compound & symmetry & case & theory & remark & result & experimental value \\
\hline
cubic Au1 N1 Zr3 & Pm$\bar{3}$m & - & HSE06 & - & formation energy from the elements -1.05 eV/atom & - \\
TiTe3 & P4/mmm & - & r2SCAN & - & volumetric mass density 6.191 g/cm^3; mean nearest-neighbor separation 3.059 Å; unit-cell parameter a 4.327 Å; c 6.170 Å; mean distance d$_{avg}$ of the 6 nearest atoms from the Ti site 3.068 Å & - \\
trigonal B1 Br1 O3 Sn2 & P321 & - & mBEEF & - & formation energy from the elements -1.73 eV/atom & - \\
monoclinic ordered AlSe$_{0.5}$S$_{0.5}$ & P2/m & - & MGGAC & - & m$_{e}$* 1.17 mₑ & - \\
cubic Al1 Cl6 Cs2 Li1 & Fm$\bar{3}$m & at 1.5 GPa & r2SCAN & without LO-TO splitting & highest optical phonon frequency at Γ 341 cm⁻¹ & - \\
Hg2Ge2P3Sb & C2 & - & PET-MAD-S 1.6 (machine-learned potential) & - & formation energy from the elements 0.05 eV/atom & - \\
chalcopyrite zinc tin diarsenide & - & - & LDA & - & lowest q = 0 optical phonon frequency ν$_{opt}$ (minus sign if imaginary) 60.99 cm⁻¹ & - \\
PbFCl-type lanthanum fluoroselenide & - & - & r2SCAN & - & mean atomic volume 20.6 A^3/atom & - \\
tetragonal As1 In3 P2 & P$\bar{4}$m2 & - & PET-OMat-S (machine-learned potential) & - & B$_{0}$ 54 GPa & - \\
MgZn3S2Se2 & R3m & +1% uniaxial strain along [0001] & GW (G0W0 from r2SCAN) & - & calculated direct gap E$_{g}$,dir 2.872 eV & - \\
CuInSe2 & P3m1 & - & N12 & - & B$_{0}$ 50 GPa & CuInSe2 (chalcopyrite, I-42d): bulk modulus 53.6 GPa \\
rhombohedral Cd2 Ir3 Zr2 & R$\bar{3}$m & -1.2% uniaxial strain along [1-100] & PET-OMat-S (machine-learned potential) & - & lowest q = 0 optical phonon frequency ν$_{opt}$ (minus sign if imaginary) 64.85 cm⁻¹ & - \\
tetragonal Ca1 Mg1 Se2 & P4/mmm & - & PET-MAD-S 1.6 (machine-learned potential) & - & formation energy from the elements -1.84 eV/atom & - \\
hexagonal K1 Sc1 Te2 & P6$_{3}$/mmc & - & BEEF-vdW & - & mean atomic volume 33.8 A^3/atom & - \\
chalcopyrite CGSe & I$\bar{4}$2d & - & MS1 & - & calculated energy gap 0.34 eV & band gap 1.67 eV (chalcopyrite, direct) \\
hexagonal HfTe$_{2}$ (hafnium(IV) telluride) & P6$_{3}$mc & - & r2SCAN & - & mean density of states in a window of roughly ±0.2 eV centred on E$_{F}$ 0.187 states/eV per atom & - \\